Computed values

1. CClN in R3m, no. 160: DFT-LDA (remark: doubtful: it includes the strain energy of another functional's geometry) enthalpy of formation 0.3 eV atom⁻¹
2. Al5N2PAs2 in Imm2, no. 44: HSE06 hybrid DFT (remark: doubtful: it includes the strain energy of another functional's geometry) enthalpy of formation -0.7 eV atom⁻¹
3. Ba2Pt3AuSn4 in P-4m2: GGA-PBEsol enthalpy of formation -0.8 eV atom⁻¹
4. BaCdAsF in P4/nmm, no. 129: r2SCAN meta-GGA enthalpy of formation -2.1 eV atom⁻¹